monoclinic ZrO2 [#14], Mg dopant on a Zr site, charge -1, spin 1/2, about C1 symmetry, nucleus: Zr with 7 O at 2.03 to 2.25 Å, 2.2 Å from the atom with the most spin; DFT-HSE06 (remark: this charge is never the stable one; the isotropic part lacks core polarization); b(⁹¹Zr) (axial hf coupling, A∥ = a + 2b): 0.69 MHz